Formula  System  Functional  Remark  Length of the Si–F bond [Å]  Smallest bond length d(Si–N) [Å]  Largest bond length d(Si–N) [Å]  Surface–adsorbate Si–O bond length [Å]
β-Si3N4(0001) with 6.0 F and 6.0 NH per nm²  surface Si atom (bonded to F and 2 N, and to O of the adsorbate; 1.1 Å below the adsorbate-free surface's top heavy atom) beside adsorbed atomic O, coverage 0.67 per nm²  r²SCAN+rVV10  a bond of the surface opens  1.60  1.71  1.73  1.64